* ZrSe₂ in #187: r2SCAN+rVV10 electrons per atom (filled shells, Zr 4d) 2.7, electrons per atom (filled shells, Se 4p) 4.5, band centre from the valence band top (filled shells, Se 4p) -2.56 eV
* NdOs₂ in #194: r²SCAN colour CIELAB (L*) 83, colour CIELAB (a*) 2, colour CIELAB (b*) 3, colour CIELAB (C*) 3
* Y₆Si₂Te₃S in #12: r2SCAN+rVV10 states at the Fermi level 0.33 per eV per atom
* La3Rh4Zn4 in Immm: r²SCAN interband ε2 (0.5 eV) 63, interband ε2 (0.75 eV) 45, interband ε2 (1 eV) 40, interband ε2 (1.25 eV) 35, interband ε2 (1.5 eV) 32, interband ε2 (2 eV) 26
* LaInIrO₆ in #163: r²SCAN electron density of states mass 4.3 m_e, effective density of conduction states at 300 K 2.2e+20 per cm³, distance to the next conduction band of its spin 0.00 eV, hole mass 2.8 m_e, hole density of states mass 3.9 m_e, effective density of valence states at 300 K 1.9e+20 per cm³
* Ag2HgGeTe3S in Cm: r2SCAN+rVV10 elastic constant (C44) 17.6 GPa, elastic constant (C55) 21.4 GPa, elastic constant (C66) 8.6 GPa, elastic constant (C15) -3.1 GPa, elastic constant (C25) -0.4 GPa, elastic constant (C35) -2.4 GPa
* Ba₂AlMoO₆ in #12: HSE calculated band gap 1.57 eV
* Y2Ru2Al in Immm: r²SCAN elastic constant (C11) 145 GPa, elastic constant (C12) 122 GPa, elastic constant (C13) 75.7 GPa, elastic constant (C22) 193 GPa, elastic constant (C23) 77.7 GPa, elastic constant (C33) 154 GPa
* Mg5MnSb4 in P3m1: r2SCAN+rVV10 electrons per atom (filled shells, Mn 3d) 5.4, band centre from the valence band top (filled shells, Mn 3d) -3.46 eV, electrons per atom (filled shells, Sb 5s) 1.8, band centre from the valence band top (filled shells, Sb 5s) -9.34 eV, electrons per atom (filled shells, Sb 5p) 4.8, band centre from the valence band top (filled shells, Sb 5p) -2.40 eV
* Ba3Cu2HgO6 in P4/mmm: r2SCAN+U energy of formation -1.88 eV/atom
* ScUBr₆ in #12: r2SCAN+rVV10 shifted to the HSE06 gap refractive index at 589 nm (at 56° from a) 2.23, refractive index at 589 nm (at 30° from b) 2.02, refractive index at 589 nm (at 33° from c) 2.70
* Heusler Ru₂MnSi in #225: r²SCAN energy of formation -0.57 eV/atom
* C11H9CuN2O6P in P-1: r2SCAN+rVV10 energy of formation -0.53 eV/atom
* Sr₂Ca₂Bi₂Se in #139: r2SCAN+rVV10 calculated least direct gap slope with log volume -3.04 eV, hydrostatic bulk modulus 36.5 GPa
* CoGaBrCl₄ in #2: HSE calculated least direct gap 3.92 eV
* Sr₂Mn₂Si₂C in #12: r²SCAN nearest neighbours (Mn–C) 1.87 Å, nearest neighbours (Mn–Si) 2.46 Å, nearest neighbours (Sr–C) 2.82 Å
* FePdAu₂ in #123: r²SCAN interband ε2 (0.5 eV) 46, interband ε2 (0.75 eV) 52, interband ε2 (1 eV) 43, interband ε2 (1.25 eV) 30, interband ε2 (1.5 eV) 22, interband ε2 (2 eV) 18
* Mn₂CoNi in #123: r²SCAN site moments (Mn) 3.41 μB, site moments (Co) 1.46 μB, site moments (Ni) 0.95 μB
* Ce₂Sb in #139: r2SCAN+rVV10 states at the Fermi level 1.30 per eV per atom
* PbCN₂ in #62: r2SCAN+rVV10 mean Bader charge (Pb) 1.33 e, mean Bader charge (C) 1.73 e, mean Bader charge (N) -1.53 e
* Tl2Cr2AsS6 in C2/m: r²SCAN net moment 0.00 μB/atom
* Sn₂SeI₂ in #166: r2SCAN+rVV10 energy above hull 29 meV/atom, cohesive energy 2.98 eV/atom, density 5.47 g/cm³, formation energy with spin-orbit coupling -0.460 eV/atom
* Sc3Pd2Al3Si in P-62m: r²SCAN mean Bader basin volume (Sc) 11.2 Å³, mean Bader basin volume (Pd) 28.5 Å³, mean Bader basin volume (Al) 12.6 Å³, mean Bader basin volume (Si) 29.2 Å³
* Mg₅In₂Ga in #139: r²SCAN reflectance (450 nm) 84 %, reflectance (550 nm) 84 %, reflectance (633 nm) 84 %, reflectance (650 nm) 83 %
* NaTlCaF₆ in #102: r²SCAN hole mass (in the ab plane) 3.9 m_e
* RbBaZn₂F₈ in #82: r²SCAN energy of formation -2.79 eV/atom
* FeSb₂Se₄ in #12: HSE calculated least direct gap 1.59 eV, calculated band gap with spin-orbit coupling 1.37 eV
* wurtzite ZnSe in P63mc: r²SCAN mean electron mass 0.14 m_e; vs experiment: ZnSe (F-43m): electron mass = 0.16 m_e (298 K, density-of-states)
* Zr4N3S in P63/mmc: r²SCAN (remark: metallic, and in good metals electrons carry most of the heat) bulk over shear modulus 1.67, longitudinal sound speed 7.62 km/s, transverse sound speed 4.40 km/s, mean sound speed 4.89 km/s, Debye temperature 612 K, minimum lattice thermal conductivity 1.6 W/(m K)
* Ba3Zr2VO9 in C2/m: r2SCAN+U electrons per atom (filled shells, O 2p) 5.1, band centre from the valence band top (filled shells, O 2p) -2.98 eV
* MgIBr in #12: r2SCAN+rVV10 energy above hull 10 meV/atom, cohesive energy 3.04 eV/atom, density 4.18 g/cm³, formation energy with spin-orbit coupling -1.445 eV/atom
* TiTaN in #62: r²SCAN energy of formation -1.25 eV/atom